{"formula": "Ca2TeSe", "sg": "P4/mmm", "xc": "r²SCAN+rVV10", "mean Bader charge (Ca) [e]": 1.49, "mean Bader charge (Te) [e]": -1.46, "mean Bader charge (Se) [e]": -1.52}
{"formula": "AcCH", "sg": "C2/m, monoclinic", "xc": "r²SCAN", "mean Bader charge (Ac) [e]": 1.85, "mean Bader charge (C) [e]": -1.06, "mean Bader charge (H) [e]": -0.79}
{"formula": "Nb3Mo2Mn", "sg": "Cmmm", "xc": "r²SCAN", "mean Bader charge (Nb) [e]": 0.54, "mean Bader charge (Mo) [e]": -0.64, "mean Bader charge (Mn) [e]": -0.35}
{"formula": "C6H18Cl4P2Si", "sg": "P21/c", "xc": "r²SCAN+rVV10", "mean Bader charge (Si) [e]": 2.67, "mean Bader charge (C) [e]": -0.72, "mean Bader charge (P) [e]": 1.66, "mean Bader charge (H) [e]": 0.07, "mean Bader charge (Cl) [e]": -0.76}
{"formula": "Y2MgAg", "sg": "Fm-3m, cubic", "xc": "r²SCAN", "mean Bader charge (Y) [e]": 1.34, "mean Bader charge (Mg) [e]": -0.50, "mean Bader charge (Ag) [e]": -2.18}
{"formula": "Ba2In3Ga4Sn", "sg": "P-4m2, tetragonal", "xc": "r²SCAN", "mean Bader charge (Ba) [e]": 1.26, "mean Bader charge (In) [e]": -0.21, "mean Bader charge (Ga) [e]": -0.39, "mean Bader charge (Sn) [e]": -0.33}
{"formula": "Sc4Mg", "sg": "I4/m", "xc": "r²SCAN", "mean Bader charge (Sc) [e]": 0.19, "mean Bader charge (Mg) [e]": -0.41}
{"formula": "AgZn2Al", "sg": "Pmm2, orthorhombic", "xc": "r²SCAN", "mean Bader charge (Ag) [e]": -0.48, "mean Bader charge (Zn) [e]": -0.10, "mean Bader charge (Al) [e]": 0.69}
{"formula": "Co3Si", "sg": "P63/mmc", "xc": "r²SCAN", "mean Bader charge (Co) [e]": -0.06, "mean Bader charge (Si) [e]": 0.19}
{"formula": "CaPt2Zn4", "sg": "P42/mnm, tetragonal", "xc": "r²SCAN", "mean Bader charge (Ca) [e]": 1.45, "mean Bader charge (Pt) [e]": -1.32, "mean Bader charge (Zn) [e]": 0.30}
{"formula": "NbCr", "sg": "Pm-3m, cubic", "xc": "r²SCAN", "mean Bader charge (Nb) [e]": 0.34, "mean Bader charge (Cr) [e]": -0.34}
{"formula": "MgTe6O13", "sg": "R-3", "xc": "r²SCAN", "mean Bader charge (Mg) [e]": 1.78, "mean Bader charge (Te) [e]": 2.43, "mean Bader charge (O) [e]": -1.26}
{"formula": "K3CaMg2F9", "sg": "P-3m1", "xc": "r²SCAN", "mean Bader charge (K) [e]": 0.89, "mean Bader charge (Ca) [e]": 1.65, "mean Bader charge (Mg) [e]": 1.79, "mean Bader charge (F) [e]": -0.88}
{"formula": "Na2TlLaBr6", "sg": "R3, rhombohedral", "xc": "r²SCAN+rVV10", "mean Bader charge (Na) [e]": 0.88, "mean Bader charge (Tl) [e]": 0.71, "mean Bader charge (La) [e]": 2.02, "mean Bader charge (Br) [e]": -0.75}
{"formula": "Cs3Pb2Cl7", "sg": "I4/mmm", "xc": "r²SCAN+rVV10", "mean Bader charge (Cs) [e]": 0.89, "mean Bader charge (Pb) [e]": 1.31, "mean Bader charge (Cl) [e]": -0.75}
{"formula": "MnCu4Zn15", "sg": "P4/mmm, tetragonal", "xc": "r²SCAN", "mean Bader charge (Mn) [e]": 0.43, "mean Bader charge (Cu) [e]": -0.19, "mean Bader charge (Zn) [e]": 0.02}
{"formula": "SrZn2", "sg": "P6/mmm", "xc": "r²SCAN", "mean Bader charge (Sr) [e]": 1.35, "mean Bader charge (Zn) [e]": -0.67}
{"formula": "Ti5Rh6Ga", "sg": "Immm, orthorhombic", "xc": "r²SCAN", "mean Bader charge (Ti) [e]": 1.44, "mean Bader charge (Rh) [e]": -1.26, "mean Bader charge (Ga) [e]": 0.38}
{"formula": "Na4CuPu3S8", "sg": "R-3m, rhombohedral", "xc": "r²SCAN", "mean Bader charge (Na) [e]": 0.86, "mean Bader charge (Cu) [e]": 0.72, "mean Bader charge (Pu) [e]": 1.90, "mean Bader charge (S) [e]": -1.23}
{"formula": "MgXe2", "sg": "P4/nmm, tetragonal", "xc": "r²SCAN+rVV10", "mean Bader charge (Mg) [e]": 0.03, "mean Bader charge (Xe) [e]": -0.01}
{"formula": "Nb2Fe3Pt4", "sg": "C2/m, monoclinic", "xc": "r²SCAN", "mean Bader charge (Nb) [e]": 1.38, "mean Bader charge (Fe) [e]": 0.42, "mean Bader charge (Pt) [e]": -1.00}
{"formula": "Sc4MgRh2Ga", "sg": "R-3m, rhombohedral", "xc": "r²SCAN", "mean Bader charge (Sc) [e]": 1.46, "mean Bader charge (Mg) [e]": 1.30, "mean Bader charge (Rh) [e]": -2.91, "mean Bader charge (Ga) [e]": -1.32}
{"formula": "Ag2AuSbS4", "sg": "Pmn21, orthorhombic", "xc": "r²SCAN", "mean Bader charge (Ag) [e]": 0.46, "mean Bader charge (Au) [e]": 0.18, "mean Bader charge (Sb) [e]": 1.56, "mean Bader charge (S) [e]": -0.67}
{"formula": "BaZrI6", "sg": "C2/m, monoclinic", "xc": "r²SCAN+rVV10", "mean Bader charge (Ba) [e]": 1.53, "mean Bader charge (Zr) [e]": 2.05, "mean Bader charge (I) [e]": -0.60}